Calculated properties

Q: What does DFT-r2SCAN give for the (0001) surface of SrZnSi (P63/mmc) (ending in half a plane of Sr over ZnSi)?
A: The outer atoms move out from slab middle (Sr) is -0.38 Å.

Task: estimate the DFT-r2SCAN result for a (10-11) slab of ScBiS2 (R-3m) (terminated by half a layer of Bi over S).
Answer: outer atoms move out from slab middle (Bi) -0.81 Å